Calculated properties

crystal	space group	case	method	p-type Seebeck coefficient S (CRTA, p = 10²⁰ cm⁻³, T = 600 K) [uV/K]	inertial (conductivity) effective mass at 600 K with 10²⁰ holes/cm³ [mₑ]	p-type Fermi surface complexity factor N_v*K* at 10²⁰ cm⁻³ and 600 K	power factor S²σ at optimal hole doping at 600 K for a relaxation time of 10 fs [μW/(cm K²)]	doping-optimized p-type power factor along the most favorable axis at 600 K for a 10 fs scattering time [μW/(cm K²)]	thermoelectric power factor (PF) anisotropy ratio, best/worst axis, with hole doping optimised for the best axis (T = 600 K)
Li4CaAs2	P63/mmc, no. 194	temperature: 600, bands: hse06, doping: 20	Boltzmann transport at a constant relaxation time (r²SCAN's bands fitted to HSE06's, with spin-orbit coupling)	168	0.81	0.9	15.7	18.7	1.7
Ca2PtH4	I4/mmm, no. 139	temperature: 600, bands: hse06, doping: 20	Boltzmann transport at a constant relaxation time (r²SCAN's bands fitted to HSE06's, with spin-orbit coupling)	131	0.36	2.1	13.6	20.4	1000